{"formula": "P grain-boundary diffusion in fcc Rh along the Σ5 (310)[001] symmetric tilt boundary", "xc": "RPBE", "remark": "the same calculation in r2SCAN missed its lab check", "segregation energy referenced to the solute's lowest-energy site in bulk Rh (negative values favor segregation) [eV]": -1.74}
{"formula": "Ni diffusion along the coincidence interface of Rh(111) with Al-terminated α-Al2O3(0001)", "case": "matched at 3:1 surface cells, rotated by 30°, Al2O3 strained by -2.2% and -2.2%", "xc": "RPBE", "remark": "the same calculation in r2SCAN missed its lab check; an idealized interface; the cell's two interfaces act on each other across the thin layer", "segregation energy referenced to the solute's lowest-energy site in bulk Rh (negative values favor segregation) [eV]": -0.16}
{"formula": "boron diffusion along the coincidence-site-lattice interface between rhodium (111) and nitrogen-terminated TiN(111)", "case": "matched at 16:13 surface cells, rotated by 13.9°, TiN strained by -0.4% and -0.4%", "xc": "PBEsol", "remark": "the same calculation in r2SCAN missed its lab check; an idealized interface", "segregation energy referenced to the solute's lowest-energy site in bulk Rh (negative values favor segregation) [eV]": -0.22}